Calculated properties

| crystal | symmetry | case | functional | remark | magnetization M [μB per atom] | lab value |
|---|---|---|---|---|---|---|
| Fe3Pt | P2/m | - | DFT-r2SCAN | - | 2.26 | Fe3Pt (Cu3Au (L1_2) type, ordered, Pm-3m): saturation moment per atom = 2.2 μB (extrapolated to 0 K, magnetization) |
| MnBi<sub>2</sub>O<sub>6</sub> | P-31m, #162 | - | PBEsol+U | - | 0.37 | - |
| Ca<sub>2</sub>IrInO<sub>6</sub> | C2/m, #12 | - | DFT-PBEsol | - | 0.19 | - |
| ErZrBi | P4/nmm, #129 | - | DFT-r2SCAN | - | 0.85 | - |
| InMnGaCl6 | P312 | spins alternating (10-10) planes | DFT-HSE06 | - | 0.00 | - |
| Na2AlNiO4 | P2/m | at 2 GPa | DFT-HSE06 | not the ground state | 0.00 | - |
| Ag2MnGeS4 | I-4 | spins up-up-down | DFT-HSE06 | - | 0.21 | - |
| CuMnO<sub>2</sub> | P-1, #2 | - | vdW-DF-cx | - | 0.00 | - |
| Mn4CuPdNi2 | Cmmm | at 10 GPa | DFT-r2SCAN | - | 1.96 | - |
| Nb2RuIrO8 | Imm2 | - | DFT-HSE06 | - | 0.08 | - |
| Li<sub>2</sub>BaCrO<sub>4</sub> | I-42m, #121 | on the lattice of Li2SrCrO4 | LC-ωPBE | - | 0.25 | - |
| FeSn<sub>2</sub> | Fddd, #70 | spins alternating (010) planes | OFR2 | - | 0.00 | - |
| T-phase BiFeO<sub>3</sub> | - | +1.5% uniaxial strain along [100] | SCAN | - | 0.00 | BiFeO3 (perovskite): saturation moment per atom = 0.01 μB (in a saturating field, 5 K, weak ferromagnetism of canted antiferromagnet, epitaxial film, SQUID magnetometry) |
| VCu<sub>8</sub> | I4/mmm, #139 | +3% uniaxial strain along [001] | DFT-HSE06 | not the ground state | 0.33 | - |
| Fe8Co4GaGe3 | P-43m | - | HISS | - | 1.91 | - |
| Fe<sub>3</sub>As | Pm-3n, #223 | - | DFT-r2SCAN | - | 1.99 | - |
| La3CrReO9 | P-1 | - | DFT-r2SCAN | - | 0.00 | - |
| Co<sub>4</sub>Pd<sub>3</sub>Cu | Immm, #71 | - | DFT-PBEsol | - | 1.00 | - |
| SrV<sub>2</sub>MoO<sub>8</sub> | C2/m, #12 | - | DFT-HSE06 | - | 0.17 | - |
| Rb<sub>2</sub>AgRuF<sub>6</sub> | Fm-3m, #225 | - | DFT-PBEsol | - | 0.10 | - |
| Co<sub>2</sub>PtPd | P4/mmm, #123 | +1% uniaxial strain along [001], other dimensions held | DFT-HSE06 | - | 1.23 | - |
| Ag2CrS2F | P-3m1 | spins up-up-down-down | M06-SX | - | 0.00 | - |
| Rb<sub>2</sub>AgNiF<sub>6</sub> | Fm-3m, #225 | - | DFT-PBEsol | - | 0.10 | - |
| Ga2CrTeO8 | Cmmm | on the lattice of In2CrTeO8 | DFT-HSE06 | - | 0.17 | - |
| VSn<sub>3</sub>Se<sub>8</sub> | P-3m1, #164 | - | HSE06+D3(BJ) | - | 0.08 | - |
| TiCoCu | I4mm | at 7.5 GPa | LDA (VWN) | - | 0.00 | - |
| BaFe4O7 | P63/m | +2.25% uniaxial strain along [1-100] | DFT-PBEsol | not the ground state | 1.00 | - |
| RbMnSb | P4/nmm, #129 | - | PBEsol+SOC | not the ground state | 1.38 | - |
| B2 UAs | - | - | PBEsol+SOC | - | 1.17 | - |
| Pd$_6$RhCr | No. 123 | under biaxial strain of -1% in the (110) plane | DFT-r2SCAN | doubtful | 0.00 | - |
| Co<sub>2</sub>Ni<sub>3</sub> | C2/m, #12 | - | MS0 | - | 1.16 | - |
| CoPt2Cu2Al | Fmm2 | at 6 GPa | DFT (LDA) | - | 0.14 | - |